Compound, Symmetry, Case, Theory, Remark, Hole mass (harmonic mean over directions) [m_e]
O1-NiO2, P-3m1, -1.5% uniaxial strain along [0001], LAK, doubtful, 3.721